At the r2SCAN meta-GGA level, tetragonal Pb2MnFeO6 in P4/mmm, No. 123 shows a near-Fermi-level density of states (DOS, window half-width ≈ 0.2 eV) of 0.252 states/eV per atom, a spin polarization near the Fermi level of 77.44 % and a maximum local spin moment of 3.380 μB.